{"formula": "missing O atom with 2 F atoms added, near the boundary of amorphous Al₂O₃ on amorphous In₃GaZn₂O₈", "case": "0.6 Å into the a-In₃GaZn₂O₈ from interface 2", "xc": "r2SCAN meta-GGA", "remark": "one site in one model; a lower structure may be missing; not checked against measurements", "EB (bound if positive) relative to 2 separate interstitial F atoms at 5.9 Å in a-In₃GaZn₂O₈, for EF = E_VBM(a-In₃GaZn₂O₈) [eV]": 2.44, "binding energy, positive = bound, referenced to 2 separate F interstitial atoms 5.9 Å into the amorphous In₃GaZn₂O₈, at EF = E_mid(a-In₃GaZn₂O₈) [eV]": 2.44, "EB (bound if positive) relative to 2 separate interstitial F atoms at 5.9 Å in a-In₃GaZn₂O₈, for EF = E_CBM(a-In₃GaZn₂O₈) [eV]": 2.44}